First-principles data

1. W3MoSe4Te4 in Pmm2, -3% uniaxial strain along [001]: GW (G0W0@PBE) computed lowest direct band-gap energy E_dir 1.063 eV
2. hexagonal Rb3Sb in P63/mmc: PBE+D3(BJ) (remark: doubtful: the gap is so narrow that the bands may be crossed or inverted) computed lowest direct band-gap energy E_dir 0.245 eV [experiment: Rb3Sb (β, Fm-3m): band gap = 1.0 eV]
3. Li2TaNbO6 in P4/m, no. 83, under 20 GPa: GW (G0W0@PBE) computed lowest direct band-gap energy E_dir 3.300 eV
4. GeSi2 in Imm2, no. 44, (001) plane strained biaxially by +1.6%: HSE06@PBE computed lowest direct band-gap energy E_dir 1.601 eV
5. InGaO3 in R-3, no. 148, -0.8% axial strain in the [1-100] direction: HSE06 computed lowest direct band-gap energy E_dir 3.279 eV [experiment: unstrained InGaO3 (β-Ga2O3 type, C2/m): band gap = 3.3 eV (approximate)]
6. WMoO6, atomically thin sheet: HSE06 computed lowest direct band-gap energy E_dir 1.882 eV
7. CuAgAl2Se4 in I-4, no. 82: PBE0 computed lowest direct band-gap energy E_dir 2.863 eV
8. In2AlBN4 in Pm, no. 6: LDA computed lowest direct band-gap energy E_dir 0.788 eV